Calculated properties

Task: estimate the r2SCAN+rVV10 result for Ga2SbP [I-42d].
Answer: volumetric mass density 5.08 g/cc, energy relative to the most stable decomposition products 34 meV/atom and crystal binding energy relative to isolated atoms 3.43 eV per atom

Q: What does r2SCAN give for a neutral Al vacancy in Ni2AlB2 [Cmmm]?
A: The vacancy-induced Δμ_tot is 0.00 μ_B.